Simulation summary

## α-Al2O3 [R-3c], Mg on Al's site next to Zn on Al's site, charge +1, spin 3/2, about C1 symmetry, nucleus: O with 3 Al at 1.88 to 1.99 Å and 1 Zn at 2.07 Å, 4.72 Å from the atom with the most spin
PBEsol on HSE06 geometries results
¹⁷O A_iso: -6.49 MHz
uniaxial hyperfine constant b of the oxygen-17 nucleus (A∥ = a + 2b): -11.7 MHz
electric quadrupole interaction constant eQV_zz/h of O-17: -3.69 MHz
local spin population from Voronoi analysis: 0.222 electrons

## monoclinic ZrO2 [P21/c, No. 14], defect pair of a N-for-O substitution and an Al-for-Zr substitution, charge +1, spin 1/2, on the O site with 3 Zr at a mean 2.09 Å, about C1 symmetry, nucleus: O with 3 Zr at 2.03 to 2.19 Å, 2.84 Å from the atom with the most spin
PBEsol on HSE06 geometries results
remark: this charge is never the stable one
¹⁷O A_iso: -5.84 MHz
uniaxial hyperfine constant b of the oxygen-17 nucleus (A∥ = a + 2b): -3.89 MHz
electric quadrupole interaction constant eQV_zz/h of O-17: 0.55 MHz
local spin population from Voronoi analysis: 0.024 electrons

## monoclinic HfO2, defect pair of N in an interstitial position and a Sn-for-Hf substitution, charge 0, spin 1/2, about C1 symmetry, nucleus: O with 3 Hf at 2.09 to 2.18 Å, 2.59 Å from the atom with the most spin
DD-PBE0 on HSE06 geometries results
¹⁷O A_iso: -7.80 MHz
uniaxial hyperfine constant b of the oxygen-17 nucleus (A∥ = a + 2b): -4.23 MHz
electric quadrupole interaction constant eQV_zz/h of O-17: 1.58 MHz
local spin population from Voronoi analysis: 0.024 electrons